Computed values

product complex of the gas-phase ligand exchange Ru(C2H5)Cp(CO)2 + TiCl4 → RuCpCl(CO)2 + Ti(C2H5)Cl3, calculated as a singlet by ωB97X-D3(BJ) => distance between the Ti and C atoms that become bonded in the reaction 2.05 Å, Ti-C Mayer bond order (bond formed by the reaction) 1.15
pre-reactive complex for the protonolysis reaction Ti(CH₃)Cl₃ + CH₃OH → Ti(CH₃O)Cl₃ + CH₄ in the gas phase, calculated as a singlet by ωB97X-D3(BJ) => length of the Ti–C bond that is cleaved in the reaction 2.04 Å, titanium-carbon bond order from Mayer analysis for the bond that the reaction breaks 1.19, length of the H–O bond that is cleaved in the reaction 0.97 Å, hydrogen-oxygen bond order from Mayer analysis for the bond that the reaction breaks 0.93, distance between the Ti and O atoms that become bonded in the reaction 2.22 Å, Ti-O Mayer bond order (bond formed by the reaction) 0.30
gas-phase ligand exchange Ti(CH3)2Cp2 + AlCl3 → Ti(CH3)2CpCl + AlCpCl2 by ωB97X-D3(BJ) => reacting Ti-C bond length in reactant 1 2.36 Å, Mayer's bond order for the reacting titanium-carbon bond in the first-listed reactant 1.91, Ti Hirshfeld charge (first reactant) 0.34 e, d(Al–Cl) of the reacting bond in the second reactant 2.07 Å, Mayer bond order of the reacting Al-Cl bond in the second reactant 1.27, charge on the aluminum centre in the second reactant by Hirshfeld partitioning 0.54 e